crystal & symmetry & theory & E$_{form}$ [eV/atom] & experimental value \\
\hline
MnSn2 & I4/mcm & r²SCAN, corrected for spin-orbit coupling & 0.02 & formation enthalpy -27.4 kJ/mol (tetragonal, 298 K) \\
cubic Fe$_2$MnSi & Fm$\bar{3}$m & BEEF-vdW, with its ensemble's spread & -0.31 & - \\
tetragonal La$_3$Si$_2$ & P4/mbm & HSE06+D3 & -0.77 & - \\
O'3-NaNiO$_2$ & - & r²SCAN+D4 & -1.43 & - \\